## Ni8As6BiSb (space group No. 42), -3% uniaxial strain along [001]
DFT (PBE) results
cell parameter a: 7.565 angstrom
b-axis lattice constant: 10.34 angstrom
c: 12.69 angstrom
crystallographic density Dx: 8.364 g cm⁻³
average nearest-neighbor distance: 2.444 angstrom
shortest bond length from Sb to its first coordination sphere: 2.537 angstrom